Formula, Space group, System, experiment, Functional, Remark, Result
Be1 Ca1 P2 Sr1, "Cmc2₁, #36", -, -, PET-MAD-S 1.6 (machine-learned potential), -, K_0 57 GPa
C3 Lu1 N6 Y1, "R3, #146", -, -, DD-RSH-CAM, -, "calculated direct gap E_g,dir 6.231 eV; median ħω of optical transitions 9.734 eV"
Lu1 O4 Sb1, "I4₁/a, #88", -, -, HSE06 hybrid DFT, -, calculated band gap 4.32 eV
θ-Ni₂Si, -, -, "Ni2Si (δ, orthorhombic, Pnma): formation enthalpy -33.6 kcal/mol", WC, doubtful: it includes the strain energy of another functional's geometry, ΔH_f -0.58 eV/atom
O5 Sc2 Sr2, "P4/mmm, #123", -2.25% biaxial strain in the (100) plane, -, DFT (PBEsol), -, V/N 13.8 Å^3/atom
Re2 S3 Se1, "R3m, #160", -, -, r2SCAN meta-GGA, -, electronic density of states near the Fermi level (within about 0.4 eV) 0.788 states/eV per atom
F6 K2 Re1, "P3̄m1, #164", -, -, AM05, -, net spin moment 0.33 μ_B/atom
La1 Mn1 N1 Si1, "P4/nmm, #129", spins alternating (110) planes, -, r2SCAN meta-GGA, -, calculated band gap 0.00 eV
MoGe2, P6222, -, -, MS1, -, ΔH_f -0.18 eV/atom
B4 Co2 Ta1, "Immm, #71", -, -, r2SCAN meta-GGA, -, K_0 313 GPa
Cl4 Cu1 Sr1, "I4/mcm, #140", -, -, HSE06 hybrid DFT, -, calculated band gap 2.37 eV
Co1 Cu1 Ru1, "Pmm2, #25", -, -, DFT (PBEsol), -, electronic density of states near the Fermi level (within about 0.2 eV) 1.176 states/eV per atom; spin polarization ratio near the Fermi energy -38.22 %; largest on-site spin moment 1.536 μB
Cd1 O6 Sn5, -, "two-dimensional crystal, +1.6% biaxial strain in its plane", -, DFT-LDA, -, "calculated direct gap E_g,dir 1.585 eV"
Mo1 Nb6, "R3̄, #148", -, -, DFT (PBEsol), -, electronic density of states near the Fermi level (within about 0.2 eV) 1.177 states/eV per atom
Ge1 Si5 Sn4, "R3m, #160", +1% biaxial strain in the (10-10) plane, -, HSE06 hybrid DFT, doubtful, calculated band gap 0.22 eV
Ag3Cu3Sn2, R3m, -, -, r2SCAN meta-GGA, -, electronic density of states near the Fermi level (within about 0.2 eV) 0.214 states/eV per atom